Relaxed structures from a DFT study of these cases:
- solid Fe(C11H16O2)(CO)3 (C11H16O2 has SMILES CC(C)(C)C(=O)OC1=CC=CCC1); molecular crystal
- gaseous Fe(C11H16O2)(CO)3 (C11H16O2 has SMILES CC(C)(C)C(=O)OC1=CC=CCC1)

They can include metastable forms, forms that only their symmetry keeps from distorting, and reference structures, such as a clean host or a free molecule. Many lattices were held, and may come from another functional.

The crystal (Fe(C11H16O2)(CO)3), relaxed in rev-vdW-DF2 with the lattice free:
{"group": "P2_1/c", "cell": {"a": 12.36, "b": 6.344, "c": 18.499, "beta": 104.3}, "sites": [["C", "4e", 0.0879, 0.0879, 0.4202], ["C", "4e", 0.0929, 0.5968, 0.7951], ["C", "4e", 0.1735, 0.6865, 0.4664], ["C", "4e", 0.181, 0.5925, 0.3985], ["C", "4e", 0.1831, 0.1378, 0.6759], ["C", "4e", 0.2633, 0.6719, 0.9972], ["C", "4e", 0.277, 0.6528, 0.3733], ["C", "4e", 0.2873, 0.0777, 0.3772], ["C", "4e", 0.2932, 0.1338, 0.5773], ["C", "4e", 0.2933, 0.1978, 0.6568], ["C", "4e", 0.3128, 0.0638, 0.1657], ["C", "4e", 0.3827, 0.7327, 0.0014], ["C", "4e", 0.3905, 0.6641, 0.4277], ["C", "4e", 0.3921, 0.0771, 0.7077], ["Fe", "4e", 0.1772, 0.5856, 0.8875], ["H", "4e", 0.1021, 0.6663, 0.4907], ["H", "4e", 0.1116, 0.2171, 0.6381], ["H", "4e", 0.1134, 0.0032, 0.8655], ["H", "4e", 0.1681, 0.5333, 0.1718], ["H", "4e", 0.1856, 0.1889, 0.7332], ["H", "4e", 0.245, 0.5252, 0.6282], ["H", "4e", 0.2772, 0.6091, 0.3161], ["H", "4e", 0.3156, 0.0178, 0.2236], ["H", "4e", 0.3789, 0.5947, 0.2029], ["H", "4e", 0.3922, 0.0179, 0.1534], ["H", "4e", 0.4008, 0.1243, 0.7661], ["H", "4e", 0.41, 0.6573, 0.5487], ["H", "4e", 0.4234, 0.5023, 0.4378], ["H", "4e", 0.4362, 0.5922, 0.0138], ["H", "4e", 0.4494, 0.749, 0.9028], ["H", "4e", 0.4713, 0.1138, 0.693], ["O", "4e", 0.0325, 0.2039, 0.4444], ["O", "4e", 0.0408, 0.607, 0.7333], ["O", "4e", 0.2485, 0.5639, 0.0611], ["O", "4e", 0.3316, 0.2371, 0.5339], ["O", "4e", 0.3654, 0.1707, 0.3701]]}

A free molecule (14 C, 1 Fe, 16 H and 5 O atoms), relaxed in rev-vdW-DF2:
36
pbc="F F F"
H -1.305 -3.682 2.313
H -0.509 -2.236 2.986
H 0.16 -3.028 1.53
H -2.755 -0.992 2.838
H -3.512 -2.455 2.144
H -3.616 -0.89 1.288
H -2.606 -1.995 -0.821
H -2.569 -3.533 0.082
H -1.082 -2.911 -0.685
H 2.389 2.917 0.972
H 3.742 1.838 0.628
H 2.466 0.012 1.331
H 1.121 1.115 1.688
H 2.9 3.177 -1.447
H 2.896 1.158 -2.97
H 1.497 -0.855 -2.14
O 0.51 3.523 -3.973
O -1.917 0.309 -2.464
O -0.548 3.554 0.371
O -1.22 0.527 1.244
C 0.507 2.799 -3.062
C -0.944 0.872 -2.163
C -0.158 2.812 -0.432
O 0.183 -0.835 0.07
C -0.922 -0.586 0.856
C -0.769 -2.756 2.05
C -2.966 -1.53 1.904
C -1.997 -2.621 -0.151
C 2.669 2.006 0.422
C 1.828 0.809 0.905
C -1.673 -1.879 1.16
C 2.484 2.24 -1.064
C 2.457 1.132 -1.971
C 1.684 0.031 -1.531
C 1.055 0.229 -0.259
Fe 0.522 1.723 -1.651

A free molecule (14 C, 1 Fe, 16 H and 5 O atoms), relaxed in rev-vdW-DF2:
36
pbc="F F F"
H 2.737 3.416 -1.202
H 3.144 2.073 -0.103
H 1.622 2.982 0.123
H 3.419 0.538 -2.148
H 2.99 1.905 -3.218
H 2.091 0.364 -3.314
H -0.124 1.648 -2.947
H 0.833 3.152 -2.905
H -0.271 2.76 -1.56
H 0.256 -2.586 2.909
H -0.332 -1.324 3.993
H 0.742 0.292 2.693
H 1.332 -0.991 1.617
H -2.224 -2.727 2.868
H -3.602 -0.695 2.256
H -2.373 1.094 0.846
O -4.154 -3.333 -0.005
O -1.957 -0.497 -2.369
O 0.315 -3.594 0.024
O 1.445 -0.716 -0.83
C -3.231 -2.637 0.127
C -1.921 -0.939 -1.294
C -0.52 -2.793 0.114
O 0.073 0.853 0.094
C 1.066 0.437 -0.768
C 2.316 2.576 -0.627
C 2.584 1.068 -2.629
C 0.432 2.333 -2.288
C -0.295 -1.634 2.933
C 0.428 -0.574 2.08
C 1.597 1.609 -1.589
C -1.71 -1.862 2.438
C -2.529 -0.749 2.062
C -1.87 0.229 1.281
C -0.5 -0.078 0.994
Fe -1.808 -1.6 0.344
